Calculated properties

| formula | case | theory | remark | classical activation energy for electron capture at charge -4, from the CC diagram [eV] | Marcus activation energy for electron capture by the defect in charge state -4 [eV] |
|---|---|---|---|---|---|
| baddeleyite-type hafnium oxide | substitutional gold impurity at the hafnium site, spin magnetic moments of 1 and 0 μB in charge states -4 and -5, respectively | DFT-r2SCAN | it has rearranged away from the named sites; one charge is never the lowest (negative U); an unsure charge correction; such barriers missed their lab check, and real ones can be far lower | 0.00 | 0.00 |